PdPt5P (space group P4/mmm); r²SCAN; absorption of a small sphere in water (400 to 700 nm) 16 μm²/μm³; absorption of a small sphere in water (700 to 1350 nm) 4.3 μm²/μm³
CrPt6Al (space group P4/mmm); r²SCAN; absorption of a small sphere in water (400 to 700 nm) 11 μm²/μm³; absorption of a small sphere in water (700 to 1350 nm) 4.3 μm²/μm³
LuOs2Si2 (space group I4/mmm); r²SCAN; absorption of a small sphere in water (400 to 700 nm) 19 μm²/μm³; absorption of a small sphere in water (700 to 1350 nm) 7.7 μm²/μm³
Ag2Zn2Al3 (space group C2/m); r²SCAN; absorption of a small sphere in water (400 to 700 nm) 7.1 μm²/μm³; absorption of a small sphere in water (700 to 1350 nm) 2.5 μm²/μm³